Computed values

With DFT (r2SCAN), we obtain for TaVGe in Imma, #74 (uniaxially strained by -0.8% along [100]) an atomic volume of 15 Å3/atom.
With PBEsol+DMFT, we obtain for AuVS2 in R-3m, #166 (at a pressure of 15 GPa) a maximum dynamically screened moment of a d shell in the paramagnetic state of 0.223 μ_B, a largest unscreened (instantaneous) d-shell local moment of 1.823 μ_B and a mass enhancement factor of 1.223.
Calculations on CdHg3Zn4Se8 in P3m1, #156 (using the CdHg3Zn4S8 cell parameters) with Stillinger-Weber (force field) yield a bulk modulus B of 91 GPa.
Calculations on TiMo3As8 in Pm with PET-MAD-S 1.6 (machine-learned potential) yield a shear modulus (VRH average) of 57.42 GPa, a Hill Young's modulus E_H of 148.4 GPa, a Poisson's ratio from the Hill-averaged bulk and shear moduli of 0.292, a longitudinal sound velocity v_l (polycrystalline) of 5.075 km s⁻¹, a v_t (polycrystal) of 2.749 km s⁻¹ and a Debye temperature from elastic constants of 355.0 K.
With PBEsol+DMFT, we obtain for FeGe2F6 in P-1 (-3% biaxial strain in the (001) plane) a maximum dynamically screened moment of a d shell in the paramagnetic state of 3.915 μ_B and a largest unscreened (instantaneous) d-shell local moment of 3.926 μ_B.
With PBEsol0, we obtain for CuCd2GaS4 in I-42m (-1.5% uniaxial strain along [001], other dimensions held) a calculated VBM–CBM gap of 2.5 eV.
Calculations on Mg3Se2S in Pm with DFT-PBEsol yield a calculated VBM–CBM gap of 2.7 eV.
With HSE12s, we obtain for PuIr3B2 in P6/mmm (+2.4% biaxial strain in the (0001) plane) a magnetic moment of 0.9 Bohr magnetons per atom.
Calculations on Mg2ZnSe2Te in I-4m2, #119 with DFT-PBEsol (remark: without LO-TO splitting) yield a highest optical phonon frequency at Γ of 318 cm⁻¹.
Calculations on EuCuTeF in P4/nmm with B3PW91 yield a maximum site-projected spin moment of 6.711 μ_B.
Calculations on Mg2PbZnTe4 in Pm, #6 (using the Mg2HgZnTe4 cell parameters) with DFT (r2SCAN) yield a harmonic mean of the directional hole effective masses of 0.401 m₀.
With DFT (LDA), we obtain for Au5AgP in P4/mmm, #123 a formation energy of 0.1 eV atom⁻¹.